adsorbate-free Mo(110), C atom (bonded to 2 C and Si, and to Mo of the surface) of intact adsorbed SiPh(OMe)3, surface concentration Γ = 0.65 nm⁻² | PBEsol ΔSCF on r2SCAN+rVV10 geometries (remark: not checked against measurements) | core-level C 1s binding-energy shift (relative to C bonded to 2 C and Si in gaseous SiPh(OMe)3, after adding the adsorbate-free surface's work function): -0.88 eV
amorphous HfO2 with 6.7 OH per nm², C atom (in a molecule with no bond to the surface; bonded to 2 C; one of 2 alike) of intact adsorbed 3-hexyne, coverage 0.84 per nm² | PBEsol ΔSCF on r2SCAN+rVV10 geometries (remark: not checked against measurements; one small patch, and a learned potential made the glass) | core-level C 1s binding-energy shift (relative to C bonded to 2 C in gaseous hexyne): -0.79 eV
SiO2-covered 4H-SiC(1-100), added C atom (bonded to 3 C at 1.48 to 1.56 Å; 1.0 Å into the 4H-SiC from the interface) at interstitial C (charge -1; spin moment 1 μB; 0.9 Å into the 4H-SiC from the interface) in a stack | PBEsol ΔSCF on HSE06 geometries (remark: atoms' shifts narrowly missed their lab check; one small model of the interface; the mean of any spin-split line; includes a wider rearrangement of the stack; atoms move off their sites; includes a move of the unpaired electrons, which photoemission may not show) | core-level C 1s binding-energy shift (relative to the mean line inside the 4H-SiC without the defect): 0.72 eV
Ru(0001) surface with a monolayer of hydrogen adsorbed at fcc hollow sites, C atom (in a molecule with no bond to the surface; bonded to 3 H and C; one of 2 alike) of intact adsorbed Ru(EtCp)2, surface concentration Γ = 0.99 nm⁻² | r2SCAN ΔSCF on r2SCAN+rVV10 geometries (remark: not checked against measurements) | core-level C 1s binding-energy shift (relative to C bonded to 3 H and C in gaseous Ru(EtCp)2, after adding the adsorbate-free surface's work function): -1.12 eV | initial-state part of the C 1s shift (relative to C bonded to 3 H and C in gaseous Ru(EtCp)2, after adding the adsorbate-free surface's work function): 0.27 eV | final-state (screening) part of the C 1s shift (relative to C bonded to 3 H and C in gaseous Ru(EtCp)2, after adding the adsorbate-free surface's work function): -1.39 eV
hydroxylated (0001) surface of α-Al2O3 with a bridging OH density of 15.3 nm⁻², C atom (in a molecule with no bond to the surface; bonded to 2 C; one of 2 alike) of intact adsorbed 3-hexyne, surface concentration Γ = 0.73 nm⁻² | r2SCAN ΔSCF on r2SCAN+rVV10 geometries (remark: not checked against measurements) | core-level C 1s binding-energy shift (relative to C bonded to 2 C in gaseous hexyne): -0.69 eV | initial-state part of the C 1s shift (relative to C bonded to 2 C in gaseous hexyne): 0.20 eV | final-state (screening) part of the C 1s shift (relative to C bonded to 2 C in gaseous hexyne): -0.89 eV
Si(100)-(2×1), with one Cl on each dimer atom, C atom (in CH4Al; bonded to 3 H and Al) of reacted AlHMe2 (split into CH4AlCl (with Cl from the slab, on Cl) and CH3 (on Si)), coverage 0.85 per nm² | HSE06 ΔSCF on r2SCAN+rVV10 geometries (remark: not checked against measurements; other products may be lower) | core-level C 1s binding-energy shift (relative to C bonded to 3 H and Al in gaseous AlHMe2): -1.22 eV
clean NiSi(010) (Pnma setting, b the shortest axis), C atom (bonded to H and 2 C, and to Si of the surface) of intact adsorbed Ru(EtCp)2, surface concentration Γ = 0.44 nm⁻² | r2SCAN ΔSCF on r2SCAN+rVV10 geometries (remark: not checked against measurements; the thin slab distorts; the surface is metastable, as it has a lower form; partly dissociated, with a bond stretched by over 18%) | core-level C 1s binding-energy shift (relative to C bonded to H, 2 C and Ru in gaseous Ru(EtCp)2, 1.43, 1.43 and 2.18 Å from its heavy neighbours, after adding the adsorbate-free surface's work function): -0.86 eV | initial-state part of the C 1s shift (relative to C bonded to H, 2 C and Ru in gaseous Ru(EtCp)2, 1.43, 1.43 and 2.18 Å from its heavy neighbours, after adding the adsorbate-free surface's work function): 1.11 eV | final-state (screening) part of the C 1s shift (relative to C bonded to H, 2 C and Ru in gaseous Ru(EtCp)2, 1.43, 1.43 and 2.18 Å from its heavy neighbours, after adding the adsorbate-free surface's work function): -1.97 eV
hydroxylated monoclinic ZrO2(-111), with 4.5 bridging OH per nm², C atom (bonded to H, 2 C and Ru; one of 7 alike) of intact adsorbed Ru(EtCp)2, coverage 0.75 per nm² | HSE06 ΔSCF on r2SCAN+rVV10 geometries (remark: not checked against measurements) | core-level C 1s binding-energy shift (relative to C bonded to H, 2 C and Ru in gaseous Ru(EtCp)2, a mean over 7 such atoms): -0.45 eV
amorphous Si3N4 with 4.3 F and 4.3 NH per nm², C atom (bonded to 3 H and N; one of 2 alike) of intact adsorbed HNMe2, coverage 0.86 per nm² | r2SCAN ΔSCF on r2SCAN+rVV10 geometries (remark: not checked against measurements; one small patch, and a learned potential made the glass; the surface is metastable, as it has a lower form) | core-level C 1s binding-energy shift (relative to C bonded to 3 H and N in gaseous HNMe2): 0.12 eV | initial-state part of the C 1s shift (relative to C bonded to 3 H and N in gaseous HNMe2): 1.35 eV | final-state (screening) part of the C 1s shift (relative to C bonded to 3 H and N in gaseous HNMe2): -1.23 eV
OH-terminated β-Ga2O3(010) with 5.8 terminal and 5.8 bridging hydroxyls per nm², C atom (in C8H26HfN4; bonded to 3 H and N; one of 8 alike) of reacted Hf(NMe2)4 (turned into C8H26HfN4 (with H2 from the slab, on O)), surface concentration Γ = 0.73 nm⁻² | HSE06 ΔSCF on r2SCAN+rVV10 geometries (remark: not checked against measurements; other products may be lower) | core-level C 1s binding-energy shift (relative to C bonded to 3 H and N in gaseous Hf(NMe2)4, a mean over 8 such atoms): -0.06 eV
hydroxylated hexagonal La2O3(0001), with 10.0 OH per nm², C atom (in C6H18N3Ta; bonded to 3 H and N; one of 6 alike) of the adsorbed product of the step O-H* + O-Ta(NMe2)4* → (O)2Ta(NMe2)3* + HNMe2 (earlier: Ta(NMe2)5 binds at O-H and loses NMe2 as HNMe2), coverage 0.83 per nm² | HSE06 ΔSCF on r2SCAN+rVV10 geometries (remark: not checked against measurements; one of several forms of this termination; the surface is metastable, as it has a lower form; the product may have lower forms; a little less sure, as it converged slowly) | core-level C 1s binding-energy shift (relative to C bonded to 3 H and N in gaseous Ta(NMe2)5): -1.59 eV
α-cristobalite SiO2(101) with 4.9 single silanols per nm², C atom (in C10H10LaO3; bonded to H, 2 C and La; C-C 1.42 to 1.51 Å, C-La 2.68 Å) of the adsorbed product of the step O-La(C5H5)2* + O3 → O-La(C5H5)(C5H5O3)* (earlier: LaCp3 binds at O-H and loses Cp as CpH), coverage 0.61 per nm² | PBEsol ΔSCF on r2SCAN+rVV10 geometries (remark: not checked against measurements; the product may have lower forms) | core-level C 1s binding-energy shift (relative to C bonded to H, 2 C and La in gaseous LaCp3): -1.09 eV
SnO2(110) (rutile), hydroxylated, with 4.7 terminal OH/nm² and 4.7 bridging OH/nm², C atom (in C2H6Ga; bonded to 3 H and Ga; one of 2 alike) of the adsorbed product of the step O-H* + GaMe3 → O-GaMe2* + CH4, surface concentration Γ = 0.78 nm⁻² | PBEsol ΔSCF on r2SCAN+rVV10 geometries (remark: not checked against measurements; the product may have lower forms) | core-level C 1s binding-energy shift (relative to C bonded to 3 H and Ga in gaseous GaMe3): -1.03 eV
hydroxylated wurtzite ZnO(10-10) (OH_t 3.0 nm⁻², OH_br 3.0 nm⁻², H2O 3.0 nm⁻²), C atom (in C3H9Si; bonded to 3 H and Si; one of 3 alike) of the adsorbed product of the step O-H* + SiMe3(NMe2) → O-SiMe3* + HNMe2, surface concentration Γ = 0.75 nm⁻² | PBEsol ΔSCF on r2SCAN+rVV10 geometries (remark: not checked against measurements; the product may have lower forms) | core-level C 1s binding-energy shift (relative to C bonded to 3 H and Si in gaseous SiMe3(NMe2)): -1.13 eV
adsorbate-free Co(0001), C atom (bonded to H and 2 C, and to 3 Co of the surface) of intact adsorbed Pt(MeCp)Me3, surface concentration Γ = 1.19 nm⁻² | PBEsol ΔSCF on r2SCAN+rVV10 geometries (remark: not checked against measurements; at best metastable, as a reacted form is lower) | core-level C 1s binding-energy shift (relative to C bonded to H, 2 C and Pt in gaseous Pt(MeCp)Me3, 1.41, 1.43 and 2.33 Å from its heavy neighbours, after adding the adsorbate-free surface's work function): 0.15 eV
AlN(0001) surface with 3/4 of the topmost Al atoms terminated by NH2 and the remaining 1/4 by NH3, C atom (in C5HF6O2, which has no bond to the surface; bonded to O and 2 C; one of 2 alike) of reacted hexafluoroacetylacetone (enol) (split into C5HF6O2 (with no bond to the surface) and H (on N)), surface concentration Γ = 1.00 nm⁻² | r2SCAN ΔSCF on r2SCAN+rVV10 geometries (remark: not checked against measurements; the slab has an unscreened polarization field; other products may be lower) | core-level C 1s binding-energy shift (relative to C bonded to O and 2 C in gaseous Hhfac, a mean over 2 such atoms): -3.48 eV | initial-state part of the C 1s shift (relative to C bonded to O and 2 C in gaseous Hhfac, a mean over 2 such atoms): -2.48 eV | final-state (screening) part of the C 1s shift (relative to C bonded to O and 2 C in gaseous Hhfac, a mean over 2 such atoms): -1.00 eV
4H-SiC (space group P63mc), Ti on Si's site next to interstitial C, 4H polytype, charge -2, on the Si site with 4 C at 1.88 to 1.89 Å and the C site with 4 Si at 1.88 to 1.90 Å, atom: C with 1 C at 1.46 Å, 2 Si at 1.73 to 1.85 Å and 1 Ti at 1.96 Å, part of the defect | HSE06 ΔSCF on r2SCAN geometries (remark: such values missed their lab check) | core-level C 1s binding-energy shift (relative to the mean over C's sites in the perfect crystal): -2.43 eV
bare In0.5Ga0.5As(110), C atom (bonded to 2 O and C) of intact adsorbed acetic acid, coverage 0.69 per nm² | r2SCAN ΔSCF on r2SCAN+rVV10 geometries (remark: not checked against measurements; the alloy is an ordered stand-in; less sure, as electrons probably drifted into a level that the hole pulls down) | core-level C 1s binding-energy shift (relative to C bonded to 2 O and C in gaseous AcOH): -1.76 eV | final-state (screening) part of the C 1s shift (relative to C bonded to 2 O and C in gaseous AcOH): -3.39 eV
adsorbate-free Rh(111), C atom (in a molecule with no bond to the surface; bonded to 3 H and C; one of 3 alike) of intact adsorbed GaEt3, surface concentration Γ = 1.01 nm⁻² | PBEsol ΔSCF on r2SCAN+rVV10 geometries (remark: not checked against measurements; at best metastable, as a reacted form is lower; a charge-transfer final state, so the main line may lie higher) | core-level C 1s binding-energy shift (relative to C bonded to 3 H and C in gaseous GaEt3, after adding the adsorbate-free surface's work function): -0.77 eV
adsorbate-free Pt(111), C atom (in CH3; bonded to 3 H, and to Pt of the surface; one of 2 alike) of reacted AlMe3 (split into CH3Al (on Pt) and 2 × CH3 (on Pt)), surface concentration Γ = 0.94 nm⁻² | RPBE ΔSCF on r2SCAN+rVV10 geometries (remark: not checked against measurements; other products may be lower) | core-level C 1s binding-energy shift (relative to C bonded to 3 H and Al in gaseous AlMe3, after adding the adsorbate-free surface's work function): -0.87 eV
adsorbate-free Ir(111), C atom (bonded to 3 H and Al; C-Al 1.94 Å) of intact adsorbed AlHMe2, surface concentration Γ = 0.98 nm⁻² | r2SCAN ΔSCF on r2SCAN+rVV10 geometries (remark: not checked against measurements; at best metastable, as a reacted form is lower) | core-level C 1s binding-energy shift (relative to C bonded to 3 H and Al in gaseous AlHMe2, after adding the adsorbate-free surface's work function): -0.86 eV | initial-state part of the C 1s shift (relative to C bonded to 3 H and Al in gaseous AlHMe2, after adding the adsorbate-free surface's work function): 0.94 eV | final-state (screening) part of the C 1s shift (relative to C bonded to 3 H and Al in gaseous AlHMe2, after adding the adsorbate-free surface's work function): -1.80 eV
clean (110) surface of InP, C atom (in C2H5; bonded to 3 H and C) of the adsorbed product of the step ZnEt2 → ZnEt* + Et*, surface concentration Γ = 0.68 nm⁻² | PBEsol ΔSCF on r2SCAN+rVV10 geometries (remark: not checked against measurements; the product may have lower forms) | core-level C 1s binding-energy shift (relative to C bonded to 3 H and C in gaseous ZnEt2): -1.18 eV
Cl-terminated Si0.5Ge0.5(100)-(2×1) (one Cl per dimer atom), C atom (in CH3AlCl; bonded to 3 H and Al) of reacted AlMe2Cl (split into CH3AlCl2 (with Cl from the slab, on Cl) and CH3 (on Si)), surface concentration Γ = 0.82 nm⁻² | PBEsol ΔSCF on r2SCAN+rVV10 geometries (remark: not checked against measurements; one random arrangement of the alloy; other products may be lower) | core-level C 1s binding-energy shift (relative to C bonded to 3 H and Al in gaseous AlMe2Cl): -1.29 eV
hydroxylated anatase TiO2(001), with 4.7 terminal OH per nm², C atom (in C11H18OTi; bonded to 3 H and C; one of 5 alike) of the adsorbed product of the step O-H* + O-Ti(C5Me5)(OMe)2* → (O)2Ti(C5Me5)(OMe)* + MeOH (earlier: Ti(C5Me5)(OMe)3 binds at O-H and loses OMe as MeOH), coverage 0.78 per nm² | PBEsol ΔSCF on r2SCAN+rVV10 geometries (remark: not checked against measurements; the real surface's full reconstruction is left out; the product may have lower forms) | core-level C 1s binding-energy shift (relative to C bonded to 3 H and C in gaseous Ti(C5Me5)(OMe)3): -0.06 eV